Simulation summary

vdW-DF-C09 run on LaAl2Ge2 [P-3m1], (11-20) surface, 6.5 Å film finished: workfunction = 3.56 eV
DFT-PBE run on NiAs-type PtSn (101̄0) [P6₃/mmc, No. 194], 14.3 Å thick film finished: workfunction = 4.28 eV